r2SCAN predicts that Fe2Zn (space group Fmmm) has a net moment of 1.8 μB/atom.
r²SCAN+rVV10 gives Pr4EuN5 (space group R-3m) (remark: 4f moments left out; the magnetic order is undecided) a net moment of 0.6 μB/atom.
r²SCAN+rVV10 gives Na6BeO4 (space group P63mc) a net moment of 0.0 μB/atom.
r2SCAN gives stannite-type Cu2CdSnS4 a net moment of 0.0 μB/atom.